DFT (PBE) predicts that the (110) surface of TiSnSe4 (Imma) (5.2 Å film) has a VBM depth below vacuum of 5.50 eV. PET-OMat-S (machine-learned potential) gives AuInSeTe (R3m, rhombohedral) a lowest optical phonon frequency at Γ (imaginary shown as negative) of 25.09 cm⁻¹.